DFT results

GAM gives a beryllium atom occupying a nickel lattice site in wolframite-type nickel molybdate (on 1 of 4 sublattice sites) (remark: not the ground state; doubtful: it includes the strain energy of another functional's geometry) a ΔE_sub of -3.08 eV.
r2SCAN+SOC gives a germanium atom occupying an indium lattice site in BaCa2In2Mg2 (R-3m) (on 1 of 8 sublattice sites) a density of states N(E) averaged over approximately EF ± 0.4 eV of 0.460 states/eV per atom.